Calculated properties

We ran PBEsol+D3(BJ) on the CuKH₂ (110) surface [#12] (8.3 Å slab) and found that its ionisation energy is 3.33 eV.

When the K₂S₃ (100) surface [#36] (7.2 Å slab) is calculated with HSE06, the ionisation energy is 5.20 eV.

When the AuAgRb₂H₆ (100) surface [#139] (8.7 Å slab) is calculated with HISS, the ionisation energy is 5.62 eV.

We ran PBEsol on the AgBaI₃ (001) surface [#12] (5.1 Å slab) and found that its ionisation energy is 5.78 eV.

When a Te atom occupying a Br lattice site (TeBr) in a sheet of YFBr₂ (site fraction 1/18) is calculated with HSE06, the ionisation energy is 7.13 eV.

We ran PBEsol on the ScY₃C₂Se₂ (11-20) surface [#156] (3.7 Å slab) and found that its ionisation energy is 3.51 eV.

We ran HISS+SOC on the (110) surface of Ba4P2O [Cmce] (9.7 Å film) and found that its ionisation energy is 2.82 eV.

When the AgScSe₂ (010) surface [#19] (9.8 Å slab) is calculated with r2SCAN, the ionisation energy is 5.98 eV.

When the SnPb₅S₆ (110) surface [#10] (7.2 Å slab) is calculated with HSE06, the ionisation energy is 5.41 eV.

When the AuAgFr₂Cl₆ (100) surface [#139] (3.6 Å slab) is calculated with PBEsol, the ionisation energy is 6.20 eV.

We ran HSE06 on the BiCo₂O₆ (11-20) surface [#162] (9.7 Å slab) and found that its ionisation energy is 7.09 eV.

When the Pb₂MgSe₃ (10-10) surface [#164] (10.8 Å slab) is calculated with r2SCAN, the ionisation energy is 4.61 eV.

We ran HSE03 on the (010) surface of CuAlSTe [Cc] (7.9 Å film) and found that its ionisation energy is 5.70 eV.

We ran r2SCAN on the YPo (10-10) surface [#225] (5.1 Å slab) and found that its ionisation energy is 3.64 eV.

We ran HSE06 on the SnTi₂Ca₂O₈ (100) surface [#12] (10.4 Å slab) and found that its ionisation energy is 4.64 eV.

We ran LDA on a (001)-cut slab of MgNaRbO₂ (thickness ≈ 9 Å, indices referred to the ordered cell, K substituted for the outermost Rb) and found that its ionisation energy is 3.92 eV.

We ran r2SCAN on the BiCaS₂Br (100) surface [#12] (13.2 Å slab) and found that its ionisation energy is 5.77 eV.

When the YSbS₃ (010) surface [#11] (10.1 Å slab) is calculated with HSE06, the ionisation energy is 5.39 eV.

We ran r2SCAN on the PbZnF₆ (10-10) surface [#148] (7.6 Å slab) and found that its ionisation energy is 8.82 eV.

We ran AM05 on the Zn₃CdO₄ (100) surface [#121] (11.7 Å slab) and found that its ionisation energy is 6.11 eV.

When the Al₂S₃ (100) surface [#12] (22.3 Å slab) is calculated with PBEsol, the ionisation energy is 6.15 eV.

We ran HSE06 on the AgYS₂ (100) surface [#12] (13.0 Å slab) and found that its ionisation energy is 5.47 eV.

When a sheet of As2OS2 [P1] (1 layer) is calculated with PBEsol+D3(BJ), the ionisation energy is 5.62 eV.

We ran TASK on the (110) surface of Si2CGe [Fmm2] (9.7 Å film) and found that its ionisation energy is 4.89 eV.